First-principles data

| formula | space group | method | remark | highest zone-center phonon frequency [cm⁻¹] |
|---|---|---|---|---|
| ZrSnS<sub>4</sub> | #15 | PET-OMat-S+D3(BJ) (machine-learned potential) | without LO-TO splitting | 335 |
| RuInI<sub>6</sub> | #5 | MACE-MPA-0+D3(BJ) (machine-learned potential) | without LO-TO splitting | 175 |
| La<sub>2</sub>RhAl<sub>4</sub>Ge<sub>2</sub> | #139 | PBEsol | without LO-TO splitting | 364 |
| ZrCo<sub>6</sub>Si<sub>6</sub> | #191 | PBEsol | without LO-TO splitting | 513 |
| Mo4Cr | I4/m | PET-OMat-S (machine-learned potential) | without LO-TO splitting | 266 |
| Ca<sub>3</sub>Al<sub>2</sub>O<sub>6</sub> | #139 | rigid-ion Morse (force field) | without LO-TO splitting | 786 |
| Co<sub>5</sub>Ga<sub>4</sub>Ge | #123 | MACE-MPA-0 (machine-learned potential) | without LO-TO splitting | 236 |
| In5Ga3Te4Se4 | Cm | PET-MAD-S 1.6+D3(BJ) (machine-learned potential) | without LO-TO splitting | 257 |
| Ti6Co5Cu | Immm | r2SCAN | without LO-TO splitting | 314 |
| Nb<sub>3</sub>MoRu<sub>2</sub> | #65 | PBEsol | without LO-TO splitting | 254 |
| BaSr<sub>2</sub>Sc<sub>2</sub>O<sub>6</sub> | #139 | PBEsol | without LO-TO splitting | 689 |
| La<sub>4</sub>AuBr<sub>5</sub> | #12 | PBEsol | without LO-TO splitting | 162 |
| Sc2Mn3Ge | P63/mmc | MACE-MPA-0 (machine-learned potential) | without LO-TO splitting | 224 |
| InGa4Sb5 | I-4 | MACE-MPA-0 (machine-learned potential) | without LO-TO splitting | 198 |
| CaGa<sub>2</sub>Al | #62 | PBEsol | without LO-TO splitting | 305 |
| La<sub>2</sub>ScZn | #99 | PBEsol | without LO-TO splitting | 178 |